{"formula": "otherwise clean Si(001)-2×1", "case": "reaction Si2H5* → SiH2* + SiH3* (decomposition of an adsorbed fragment; the group's SiH3 moves to a surface Si atom that is three or more bonds from its site, and its Si atom bonds to a surface Si atom that is two bonds from its site) at the two atoms of one dimer (Si-Si2H5 and Si-H), 2.36 nm² cell", "xc": "r2SCAN+rVV10", "remark": "a state with two lone dangling bonds may have a lower, spin-polarized form; other bonds change too", "length of the new Si-Si bond in the product (shorter of two) [Å]": 2.34, "length of the new Si-Si bond in the product (longer of two) [Å]": 2.41}